r²SCAN + spin-orbit coupling run on orthorhombic BaYCuS3 [Cmcm], electrons as charge carriers finished: highest power factor over relaxation time (300 K) = 3.8 ×10¹⁰ W/(m K² s), highest power factor over relaxation time (600 K) = 11 ×10¹⁰ W/(m K² s), highest power factor over relaxation time (900 K) = 19 ×10¹⁰ W/(m K² s)
HSE06 + spin-orbit coupling run on chalcopyrite ZnSiAs2, electrons as charge carriers finished: highest power factor over relaxation time (with a coefficient of at least 100 microvolt per K, 300 K) = 12 ×10¹⁰ W/(m K² s), highest power factor over relaxation time (with a coefficient of at least 100 microvolt per K, 600 K) = 51 ×10¹⁰ W/(m K² s)
r²SCAN + spin-orbit coupling run on Ag3CrO4Cl [P4/nmm], electrons (remark: The undoped crystal's own electrons and holes change the coefficient by 10 μV/K or more up to 10¹⁸ per cm³ at 900 K, and the second set's often at heavier doping and lower temperature too. Those values hang on the gap, and on giving electrons and holes the same relaxation time. r2SCAN usually makes a gap too narrow. HSE06 gives these bands a gap of 2.25 eV) finished: highest power factor over relaxation time (300 K) = 9.6 ×10¹⁰ W/(m K² s), highest power factor over relaxation time (600 K) = 20 ×10¹⁰ W/(m K² s), highest power factor over relaxation time (900 K) = 27 ×10¹⁰ W/(m K² s)
r²SCAN + spin-orbit coupling run on cubic Ga8SbAs7 [F-43m], electrons as charge carriers (remark: The undoped crystal's own electrons and holes change the coefficient by 10 μV/K or more up to 10¹⁸ per cm³ at 900 K, and the second set's often at heavier doping and lower temperature too. Those values hang on the gap, and on giving electrons and holes the same relaxation time. r2SCAN usually makes a gap too narrow. HSE06 gives these bands a gap of 0.83 eV) finished: highest power factor over relaxation time (with a coefficient of at least 100 microvolt per K, 300 K) = 0.75 ×10¹⁰ W/(m K² s), highest power factor over relaxation time (with a coefficient of at least 100 microvolt per K, 600 K) = 2.2 ×10¹⁰ W/(m K² s)
r²SCAN + spin-orbit coupling run on rhombohedral CdCl2 [R-3m], mobile holes (h⁺) finished: highest power factor over relaxation time (300 K) = 59 ×10¹⁰ W/(m K² s), highest power factor over relaxation time (600 K) = 90 ×10¹⁰ W/(m K² s), highest power factor over relaxation time (900 K) = 98 ×10¹⁰ W/(m K² s)
HSE06 + spin-orbit coupling run on tetragonal Ag2CdGeTe4 [I-4], electrons as charge carriers finished: highest power factor over relaxation time (with a coefficient of at least 100 microvolt per K, 300 K) = 3.2 ×10¹⁰ W/(m K² s)
r²SCAN + spin-orbit coupling run on orthorhombic GeAsSe [Pnna], electrons as charge carriers finished: highest power factor over relaxation time (300 K) = 16 ×10¹⁰ W/(m K² s), highest power factor over relaxation time (600 K) = 35 ×10¹⁰ W/(m K² s), highest power factor over relaxation time (900 K) = 43 ×10¹⁰ W/(m K² s)
HSE06 + spin-orbit coupling run on chalcopyrite CdSiAs2, mobile holes (h⁺) finished: highest power factor over relaxation time (300 K) = 11 ×10¹⁰ W/(m K² s), highest power factor over relaxation time (600 K) = 35 ×10¹⁰ W/(m K² s), highest power factor over relaxation time (900 K) = 55 ×10¹⁰ W/(m K² s)
r²SCAN + spin-orbit coupling run on orthorhombic CuInTeS [I212121], mobile holes (h⁺) (remark: The undoped crystal's own electrons and holes change the coefficient by 10 μV/K or more up to 10¹⁸ per cm³ at 300 K, up to 10¹⁹ at 600 K and up to 10²⁰ at 900 K, and the second set's often at heavier doping and lower temperature too. Those values, of which some even have their sign reversed, hang on the gap, and on giving electrons and holes the same relaxation time. r2SCAN usually makes a gap too narrow. HSE06 gives these bands a gap of 0.71 eV) finished: highest power factor over relaxation time (with a coefficient of at least 100 microvolt per K, 300 K) = 7.1 ×10¹⁰ W/(m K² s)
r²SCAN + spin-orbit coupling run on NaBaP [P-62m], electrons finished: highest power factor over relaxation time (300 K) = 3.3 ×10¹⁰ W/(m K² s), highest power factor over relaxation time (600 K) = 9.0 ×10¹⁰ W/(m K² s), highest power factor over relaxation time (900 K) = 16 ×10¹⁰ W/(m K² s)
HSE06 + spin-orbit coupling run on monoclinic Ba3Si4P6 [P21/m], mobile holes (h⁺) finished: highest power factor over relaxation time (with a coefficient of at least 100 microvolt per K, 300 K) = 3.3 ×10¹⁰ W/(m K² s)
r²SCAN + spin-orbit coupling run on trigonal Ba3Si6O9N4 [P3], electrons as charge carriers finished: highest power factor over relaxation time (300 K) = 2.7 ×10¹⁰ W/(m K² s), highest power factor over relaxation time (600 K) = 7.3 ×10¹⁰ W/(m K² s), highest power factor over relaxation time (900 K) = 12 ×10¹⁰ W/(m K² s)
HSE06 + spin-orbit coupling run on orthorhombic CdBeTe2 [Pmn21], mobile holes (h⁺) finished: highest power factor over relaxation time (300 K) = 4.6 ×10¹⁰ W/(m K² s), highest power factor over relaxation time (600 K) = 14 ×10¹⁰ W/(m K² s), highest power factor over relaxation time (900 K) = 24 ×10¹⁰ W/(m K² s)
r²SCAN + spin-orbit coupling run on β-SnS, electrons as charge carriers (remark: The undoped crystal's own electrons and holes change the coefficient by 10 μV/K or more up to 10¹⁸ per cm³ at 600 K and up to 10¹⁹ at 900 K, and the second set's often at heavier doping and lower temperature too. Those values, of which some even have their sign reversed, hang on the gap, and on giving electrons and holes the same relaxation time. r2SCAN usually makes a gap too narrow. HSE06 gives these bands a gap of 0.55 eV) finished: highest power factor over relaxation time (with a coefficient of at least 100 microvolt per K, 300 K) = 4.2 ×10¹⁰ W/(m K² s), highest power factor over relaxation time (with a coefficient of at least 100 microvolt per K, 600 K) = 12 ×10¹⁰ W/(m K² s)
HSE06 + spin-orbit coupling run on paraelectric Sn2P2S6, electrons as charge carriers finished: highest power factor over relaxation time (300 K) = 8.0 ×10¹⁰ W/(m K² s), highest power factor over relaxation time (600 K) = 18 ×10¹⁰ W/(m K² s), highest power factor over relaxation time (900 K) = 28 ×10¹⁰ W/(m K² s)
r²SCAN + spin-orbit coupling run on PbFCl-type LaSF, mobile holes (h⁺) finished: highest power factor over relaxation time (with a coefficient of at least 100 microvolt per K, 300 K) = 10 ×10¹⁰ W/(m K² s)
r²SCAN + spin-orbit coupling run on LaYCu2O4 [P-3m1], electrons finished: highest power factor over relaxation time (300 K) = 15 ×10¹⁰ W/(m K² s), highest power factor over relaxation time (600 K) = 32 ×10¹⁰ W/(m K² s), highest power factor over relaxation time (900 K) = 42 ×10¹⁰ W/(m K² s)
r²SCAN + spin-orbit coupling run on WSe2 [P-6m2], electrons (remark: The undoped crystal's own electrons and holes change the coefficient by 10 μV/K or more up to 10¹⁸ per cm³ at 900 K, and the second set's often at heavier doping and lower temperature too. Those values hang on the gap, and on giving electrons and holes the same relaxation time. r2SCAN usually makes a gap too narrow. HSE06 gives these bands a gap of 1.42 eV) finished: highest power factor over relaxation time (with a coefficient of at least 100 microvolt per K, 300 K) = 15 ×10¹⁰ W/(m K² s)
r²SCAN + spin-orbit coupling run on Sr5CaO6 [C2/m], electrons finished: highest power factor over relaxation time (300 K) = 11 ×10¹⁰ W/(m K² s), highest power factor over relaxation time (600 K) = 30 ×10¹⁰ W/(m K² s), highest power factor over relaxation time (900 K) = 51 ×10¹⁰ W/(m K² s)
r²SCAN+U + spin-orbit coupling run on Cs2NiF6 [Fm-3m], holes (remark: The holes are so heavy that they may hop rather than move in bands, which the calculation assumes) finished: highest power factor over relaxation time (300 K) = 11 ×10¹⁰ W/(m K² s), highest power factor over relaxation time (600 K) = 12 ×10¹⁰ W/(m K² s), highest power factor over relaxation time (900 K) = 12 ×10¹⁰ W/(m K² s)
r²SCAN + spin-orbit coupling run on Pb9TiO11 [P4], electrons finished: highest power factor over relaxation time (with a coefficient of at least 100 microvolt per K, 300 K) = 4.6 ×10¹⁰ W/(m K² s)
r²SCAN + spin-orbit coupling run on monoclinic Ba2NdBiO6 [C2/m], electrons as charge carriers finished: highest power factor over relaxation time (300 K) = 5.9 ×10¹⁰ W/(m K² s), highest power factor over relaxation time (600 K) = 20 ×10¹⁰ W/(m K² s), highest power factor over relaxation time (900 K) = 37 ×10¹⁰ W/(m K² s)
r²SCAN + spin-orbit coupling run on monoclinic C12H6Li2O4 [P21/c], mobile holes (h⁺) finished: highest power factor over relaxation time (300 K) = 12 ×10¹⁰ W/(m K² s), highest power factor over relaxation time (600 K) = 15 ×10¹⁰ W/(m K² s), highest power factor over relaxation time (900 K) = 15 ×10¹⁰ W/(m K² s)
HSE06 + spin-orbit coupling run on rhombohedral CsK(ClO4)2 [R-3m], electrons as charge carriers finished: highest power factor over relaxation time (300 K) = 3.1 ×10¹⁰ W/(m K² s), highest power factor over relaxation time (600 K) = 8.4 ×10¹⁰ W/(m K² s), highest power factor over relaxation time (900 K) = 15 ×10¹⁰ W/(m K² s)